Calculated properties

formula  symmetry  case  method  remark  result
bare Si(100), with buckled dimers (p(2×2))  -  one impact of a neutral 50 eV Kr atom, incident along the normal, aimed at a point 0.1 Å from the highest Si atom, on a line that passes 0.10 Å from Si at the top and 1.82 Å from Si 1.4 Å below the top, slab at 0 K, depths below the host's highest atom, negative above it  r²SCAN molecular dynamics  one trajectory, not a mean  instantaneous separation r between the projectile and its nearest neighbour at 1.2 fs 3.88 Å; instantaneous separation r between the projectile and its nearest neighbour at 7.3 fs 3.23 Å; instantaneous separation r between the projectile and its nearest neighbour at 13.4 fs 2.59 Å; instantaneous separation r between the projectile and its nearest neighbour at 19.5 fs 1.99 Å; instantaneous separation r between the projectile and its nearest neighbour at 26.2 fs 1.59 Å; instantaneous separation r between the projectile and its nearest neighbour at 27.6 fs 1.59 Å
ruthenium monosilicide (RuSi)  Pm-3m  In solute, rich limits set by the pure elements or spontaneous vacancies, ignoring other compounds  PBEsol on r²SCAN geometries  not checked against measurements  equilibrium Ea for interstitial diffusion from the ground-state site, Ru-rich 9.97 eV; equilibrium Ea for interstitial diffusion from the ground-state site, Si-rich 9.05 eV
atomic I adsorbed on Al-terminated Ni2Al3(10-11)  -  -  rev-vdW-DF2  this method missed its lab check on binding energies  ΔG of adsorption at 200 °C and a pressure of 10 Pa, harmonic adsorbate model -2.38 eV; ΔG of adsorption at 300 °C and a pressure of 10 Pa, harmonic adsorbate model -2.17 eV; ΔG of adsorption at 400 °C and a pressure of 10 Pa, harmonic adsorbate model -1.97 eV
platinum dialuminide (PtAl2)  Fm-3m  tin on the aluminum site (SnAl), rich limits set by the pure elements or spontaneous vacancies, ignoring other compounds  optB86b-vdW on r²SCAN geometries  not checked against measurements  solution energy of Sn under Pt-rich conditions, relative to bulk Sn -0.48 eV; solution energy of Sn under Al-rich conditions, relative to bulk Sn 0.85 eV
monoclinic zirconium(IV) oxide  -  niobium–fluorine defect pair (Nb_Zr–F_i), charge -1, spin 1/2, about C1 symmetry, nucleus: F with 3 Zr at 2.19 to 2.40 Å and 4 O at 2.29 to 2.45 Å, part of the defect, 3.31 Å from the atom with the most spin  HSE06  in a test radical the isotropic part was over 25% off the all-electron value  smallest-magnitude principal value of the ¹⁹F hyperfine tensor 1.87 MHz; intermediate-magnitude principal value of the ¹⁹F hyperfine tensor -5.06 MHz; largest-magnitude ¹⁹F HFC tensor principal component -6.90 MHz; core-polarization contribution to the isotropic ¹⁹F hyperfine constant -0.91 MHz
Si-Si bond rupture of SiHF-Si under attack by water (with help from H3PO4) in aqueous solution, on an edge of a ten-atom cage of silicon with H caps, as on a (100) face (cluster model)  -  3 further explicit waters, etchant at 1 mol/L, associative path  PBE0-D3(BJ)/SMD//B3LYP-D4  this method missed its lab check; the change with temperature is unreliable  log₁₀(k_TST/s⁻¹) per bond (80 °C, [etchant] = 1 M) -1.5; log₁₀(k_TST/s⁻¹) per bond (160 °C, [etchant] = 1 M) -0.9
SiC  F-43m  (100) surface, 19.6 Å slab, relaxed in the 1×1 cell, cut between atomic planes 1.09 Å apart, with Si outermost on one side and C on the other, on the side cut with C outermost, for the C atom 1.14 Å below the outermost atom  r2SCAN  may depend on the slab's thickness  outward displacement from the ideal bulk position -0.83 Å; lateral displacement relative to the bulk-terminated position 2.18 Å; net Bader charge -1.24 e; nearest-neighbour C-C distance 1.343 Å
amorphous phase of In-Ga-Zn-O with 4:2:3 cation stoichiometry  -  O vacancy (charge +1; the missing O was bonded to 1 In, 1 Ga and 1 Zn; nearest metals Ga at 1.9 Å, Zn at 2.3 Å, In at 2.6 Å, Zn at 3.0 Å and In at 3.5 Å)  HSE06  not checked against measurements; a learned potential made the glass; it may ionize in a larger cell  energy of charge state q minus the mean energy of states q−1 and q+1 (q is never stable when positive) 0.49 eV
bare tetragonal SrTiO3(001), TiO2-ended  -  ordered monolayer of the sulfonic acid C12H26O3S (R-SO3H → RSO3* + H*, R = dodecyl, H* on a surface anion), 4.95 molecules per nm², 3 per cell  BEEF-vdW on rev-vdW-DF2 geometries  not checked against measurements  energy change per molecule on reaction of the gas with the uncoated surface (negative if energy is released) -2.31 eV
gas-phase protolysis Ru(CH2CHCH2)2(cod) + HCOOH → Ru(CH2CHCH2)(HCOO)(cod) + CH3CHCH2  -  cod: 1,5-cyclooctadiene  r²SCAN-D4//ωB97X-D3(BJ)  the same calculation in ωB97M-V missed its lab check on activation energies; part of the path wasn't followed, so the barrier may be higher; a far lower saddle may exist  activation enthalpy ΔH‡ at 298 K for the singlet pathway from isolated reactants 26.4 kJ/mol
wurtzite beryllium monoxide  -  tantalum interstitial (Ta_i)  r2SCAN  the spin is unsure; a lower state may be missing; this charge state isn't settled  m_loc(Ta), q = -2, PAW-sphere projection 0.57 μ_B
conversion of 10 gaseous Ti(CH3)Cl3, 2 gaseous SiHCl3 and 4 gaseous H2 into solid TiSi2, 9 gaseous TiCl4 and 10 gaseous CH4  -  -  ωB97M(2) with measured sublimation enthalpies and rev-vdW-DF2's formation energy of the solid  the same calculation in ωB97M-V missed its lab check  298 K reaction enthalpy -10.30 eV
one adsorbed Zr atom on an Ag(100) substrate  -  -  r²SCAN+rVV10  -  energy change for site exchange with a surface atom -1.203 eV
bare anatase TiO2(101)  -  C atom (bonded to 3 H and Si; one of 3 alike) of intact adsorbed SiHMe3, coverage 0.86 per nm²  PBEsol ΔSCF on r²SCAN+rVV10 geometries  its lab check passed, but had no case like this  C 1s BE (vs. E_vac of the adsorbate-free surface, one-point calibration to experiment) 289.67 eV
reaction SiH3CH3* → CH3* + SiH3* on Si-terminated PtSi(011) (axes b < a < c) precovered with 6.3 Cl per nm²  -  1.58 nm² cell  rev-vdW-DF2  this method missed its lab check on clean surfaces' barriers; only an estimate, as no saddle converged; it binds differently on the clean surface  coverage-induced shift of the transition-state energy from its clean-surface value, both relative to the gas phase 0.94 eV
gaseous SbCl3(NHMe2)  -  name: trichloro(dimethylamine)antimony  r²SCAN-D4//ωB97X-D3(BJ)  not checked against measurements  vertical ionization potential 8.89 eV; adiabatic ionization energy (AIE) with the cation as a loose complex of fragments 7.92 eV; electron affinity at the fixed neutral geometry 0.18 eV; EA_ad 1.66 eV; anion VDE 3.24 eV